{"compound": "PdTa2", "space_group": "P4/nmm", "method": "TASK", "reflectivity R(λ = 589 nm) [%]": 54.47, "refractive index at 589 nm": 3.807, "k (589 nm)": 3.216, "refractive index at 193 nm": 1.843, "k (193 nm)": 2.639}
{"compound": "Mg4CaBaSb4", "space_group": "Cmmm", "system": "1/1 superlattice", "method": "SG4", "reflectivity R(λ = 589 nm) [%]": 49.25, "refractive index at 589 nm": 4.539, "k (589 nm)": 2.258, "refractive index at 193 nm": 0.609, "k (193 nm)": 2.020}
{"compound": "tetragonal perovskite TiBaO3", "method": "r2SCAN meta-GGA", "reflectivity R(λ = 589 nm) [%]": 19.00, "refractive index at 589 nm": 2.545, "k (589 nm)": 0.000, "refractive index at 193 nm": 1.893, "k (193 nm)": 0.747, "measured": "refractive index 2.4 (perovskite)"}
{"compound": "AuCuRb2C4", "space_group": "P4/mmm", "system": "1/1 superlattice", "method": "r2SCAN meta-GGA", "remark": "doubtful: differences from other cells or methods may come from unequal k-meshes, smearings or other settings", "reflectivity R(λ = 589 nm) [%]": 17.84}
{"compound": "SnAg3", "space_group": "Imm2", "method": "v2-sregTM", "reflectivity R(λ = 589 nm) [%]": 76.44, "refractive index at 589 nm": 1.624, "k (589 nm)": 4.549, "refractive index at 193 nm": 0.917, "k (193 nm)": 1.539}
{"compound": "Fe3C", "space_group": "P6322", "method": "r²SCAN-L", "reflectivity R(λ = 589 nm) [%]": 55.45, "refractive index at 589 nm": 3.022, "k (589 nm)": 3.310, "refractive index at 193 nm": 1.511, "k (193 nm)": 2.296}
{"compound": "CrAs2", "space_group": "P63/mmc", "method": "AM05", "reflectivity R(λ = 589 nm) [%]": 50.27, "refractive index at 589 nm": 4.864, "k (589 nm)": 2.176, "refractive index at 193 nm": 1.029, "k (193 nm)": 2.420}
{"compound": "GeSeS", "space_group": "P-4m2", "system": "2/2 superlattice", "method": "rev-vdW-DF2", "reflectivity R(λ = 589 nm) [%]": 27.97, "refractive index at 589 nm": 3.216, "k (589 nm)": 0.288, "refractive index at 193 nm": 1.759, "k (193 nm)": 1.919}
{"compound": "PtAg3", "space_group": "Pm-3m", "method": "GGA-PBEsol", "reflectivity R(λ = 589 nm) [%]": 60.36, "refractive index at 589 nm": 1.954, "k (589 nm)": 3.316, "k (193 nm)": 1.351}
{"compound": "TiTe", "space_group": "P-6m2", "method": "DFT-LDA", "reflectivity R(λ = 589 nm) [%]": 45.06, "refractive index at 589 nm": 3.852, "k (589 nm)": 2.122, "refractive index at 193 nm": 1.746, "k (193 nm)": 1.921}
{"compound": "MnPtSe2S2", "space_group": "P2/m", "system": "4 + 4 superlattice", "method": "r²SCAN+rVV10", "remark": "doubtful: the k-mesh, or the interpolation on it, may be too coarse", "reflectivity R(λ = 589 nm) [%]": 43.32, "refractive index at 589 nm": 3.799, "k (589 nm)": 1.945}
{"compound": "Ga2WNb2Ta", "space_group": "P4mm", "system": "1/1 superlattice", "method": "OFR2", "reflectivity R(λ = 589 nm) [%]": 53.43, "refractive index at 589 nm": 3.862, "k (589 nm)": 3.087, "refractive index at 193 nm": 1.755, "k (193 nm)": 2.940}
{"compound": "RuPdBaSi2", "space_group": "I-4m2", "method": "rMS-RPBEl", "reflectivity R(λ = 589 nm) [%]": 44.28, "refractive index at 589 nm": 2.889, "k (589 nm)": 2.369, "refractive index at 193 nm": 1.748, "k (193 nm)": 1.464}
{"compound": "LiBSe2", "space_group": "I-42d", "method": "HSE06+BSE", "reflectivity R(λ = 589 nm) [%]": 20.76, "refractive index at 589 nm": 2.674}
{"compound": "PbPtPdYb", "space_group": "P4/mmm", "system": "1/1 superlattice", "method": "DFT-LDA", "reflectivity R(λ = 589 nm) [%]": 62.77, "refractive index at 589 nm": 2.652, "k (589 nm)": 3.893, "refractive index at 193 nm": 1.318, "k (193 nm)": 1.845}
{"compound": "PbSnW6", "space_group": "Pm-3", "system": "1/1 superlattice", "method": "AM05", "reflectivity R(λ = 589 nm) [%]": 57.04, "refractive index at 589 nm": 4.494, "k (589 nm)": 3.414, "refractive index at 193 nm": 1.757, "k (193 nm)": 2.551}
{"compound": "Ta2RhAuCo2Cd2", "space_group": "P-4m2", "system": "2 + 2 superlattice", "method": "GGA-PBEsol", "reflectivity R(λ = 589 nm) [%]": 56.18, "refractive index at 589 nm": 3.746, "k (589 nm)": 3.416, "refractive index at 193 nm": 1.540, "k (193 nm)": 2.001}
{"compound": "NiSnBi2", "space_group": "P3m1", "method": "DFT-LDA", "reflectivity R(λ = 589 nm) [%]": 53.28, "refractive index at 589 nm": 2.789, "k (589 nm)": 3.086, "refractive index at 193 nm": 0.901, "k (193 nm)": 1.797}
{"compound": "Ga2In2AsPSb2", "space_group": "P2", "system": "1/1 superlattice", "method": "GGA-PBEsol", "reflectivity R(λ = 589 nm) [%]": 39.33, "refractive index at 589 nm": 3.969, "k (589 nm)": 1.215, "refractive index at 193 nm": 0.827, "k (193 nm)": 2.298}
{"compound": "NbTaZrN", "space_group": "P4mm", "system": "1/1 superlattice", "method": "DFT-LDA", "reflectivity R(λ = 589 nm) [%]": 57.09, "refractive index at 589 nm": 2.482, "k (589 nm)": 3.319, "refractive index at 193 nm": 1.566, "k (193 nm)": 2.187}
{"compound": "MoAs2", "space_group": "P6_3/mmc", "method": "r2SCAN meta-GGA", "reflectivity R(λ = 589 nm) [%]": 45.40, "refractive index at 589 nm": 4.314, "k (589 nm)": 1.836, "refractive index at 193 nm": 1.359, "k (193 nm)": 2.570}
{"compound": "AgCuTh2AsPO2", "space_group": "Pmm2", "system": "1/1 superlattice", "method": "GGA-PBEsol", "reflectivity R(λ = 589 nm) [%]": 46.23, "refractive index at 589 nm": 4.542, "k (589 nm)": 1.752, "refractive index at 193 nm": 2.191, "k (193 nm)": 1.862}
{"compound": "TiNiSi-type CoMnGe", "method": "GGA-PBEsol", "reflectivity R(λ = 589 nm) [%]": 57.22, "refractive index at 589 nm": 3.070, "refractive index at 193 nm": 1.883, "k (193 nm)": 2.173}
{"compound": "Zn2VSe2S2", "space_group": "C2", "system": "1 + 1 superlattice", "method": "r2SCAN meta-GGA", "reflectivity R(λ = 589 nm) [%]": 22.64, "refractive index at 589 nm": 2.770, "k (589 nm)": 0.331, "refractive index at 193 nm": 2.094, "k (193 nm)": 1.075}